First-principles data

Compound & Method & Remark & ΔE$_{hop}$, easy direction [eV] \\
\hline
a single H adatom on Cu(110) & PBEsol & the same calculation in r2SCAN+rVV10 missed its lab check on barriers & 0.138 \\